Calculated properties

interstitial H near the SiO2/Si(001) interface, 0.6 Å into the amorphous SiO2 from interface 1, bonded to 2 Si at charge +1, bonded to 1 Si at charge -1; TASK (remark: one site in one model; shallow levels aren't counted; its rebonding leaves an atom further out short of a bond; its depth differs with its charge); thermodynamically stable charge state with the Fermi level at the Si valence band maximum: 1 e; equilibrium charge state at E_F = E_C in Si: -1 e
complex of one nitrogen vacancy and 2 hydrogen atoms near the interface of Si3N4 on Si(001), 0.3 Å into the amorphous Si3N4 from interface 1; DFT (r2SCAN) (remark: one site in one model; shallow levels aren't counted); thermodynamically stable charge state with the Fermi level at the Si valence band maximum: 1 e; equilibrium charge state at E_F = E_C in Si: -1 e
H at an O vacancy near the interface of HfO2/SiO2 on Si(001) (structural model 2), 0.8 Å into the amorphous SiO2 from interface 1, the upper (001) face of Si against SiO2; hybrid DFT (HSE06) (remark: one site in one model; shallow levels aren't counted; the passivant doesn't stay bonded at the defect; its depth differs with its charge); thermodynamically stable charge state with the Fermi level at the Si valence band maximum: 1 e; equilibrium charge state at E_F = E_C in Si: -1 e
a Si dangling bond (backed by two N and one O) with added S near the interface of Si4O5N2 on Si(001), 1.9 Å into the amorphous Si4O5N2 from interface 1; HISS (remark: one site in one model; shallow levels aren't counted; a lower structure may be missing); thermodynamically stable charge state with the Fermi level at the Si valence band maximum: 0.00 e; equilibrium charge state at E_F = E_C in Si: -1 e